Simulation summary

triclinic (C4H6O2N2)(C2H2O4)·2H2O (P-1, triclinic) / r2SCAN+rVV10 / computed smallest valence-to-conduction band separation at the same k-point: 4.10 eV
Sc8O3N5 (R-3m) / r²SCAN / average volume per atom: 11.2 Å^3/atom
rhombohedral Cu-Ga-Al compound CuGa12Al6 (R-3, rhombohedral) / r²SCAN / Cu 3d contribution to N(E_F) in states per eV per Cu atom: 0.14 / Ga 4s contribution to N(E_F) in states per eV per Ga atom: 0.098 / Ga 4p contribution to N(E_F) in states per eV per Ga atom: 0.33 / Al 3p contribution to N(E_F) in states per eV per Al atom: 0.20
LiIr3 (Imm2) / r²SCAN / average Bader charge of Li: 0.85 e / average Bader charge of Ir: -0.28 e
monoclinic Hf-Ga-Al compound Hf2Ga2Al (C2/m, monoclinic) / r²SCAN / interband imaginary permittivity ε″ at 3 eV: 17 / interband imaginary permittivity ε″ at 5 eV: 11
Au11In9 (C2/m) / r²SCAN / Au 5d contribution to N(E_F) in states per eV per Au atom: 0.076 / In 5s contribution to N(E_F) in states per eV per In atom: 0.11 / In 5p contribution to N(E_F) in states per eV per In atom: 0.28
AgCu2MnS4 (I-42m) / r²SCAN / number of 4d electrons per silver atom in filled states: 9.7 / Ag 4d-band center vs. E_F (occupied states): -3.67 eV / number of 3d electrons per copper atom in filled states: 9.5 / Cu 3d-band center vs. E_F (occupied states): -2.45 eV / number of 3d electrons per manganese atom in filled states: 5.4 / Mn 3d-band center vs. E_F (occupied states): -2.92 eV
tetragonal B1 C1 Fe1 Sc1 (P4/nmm, tetragonal) / r²SCAN / density of states at the Fermi energy: 0.30 per eV per atom
Sn3O4 (P42/mbc) / HSE / computed bandgap: 2.36 eV; vs measured: Sn3O4 (phase not stated): band gap = 2.9 eV (approximate value)
Sr2InGe (P21/m) / r²SCAN / reflectivity at 450 nm: 46 % / reflectivity at 550 nm: 45 % / reflectivity at 633 nm: 44 % / reflectivity at 650 nm: 43 %
trigonal strontium rhodium ruthenium oxide SrRhRuO6 (P312, trigonal) / r²SCAN / average Bader charge of Sr: 1.72 e / average Bader charge of Rh: 1.76 e / average Bader charge of Ru: 2.19 e / average Bader charge of O: -0.94 e
La2Rh4ZnP3 (P-4m2) / r²SCAN / formation energy per atom: -1.12 eV atom⁻¹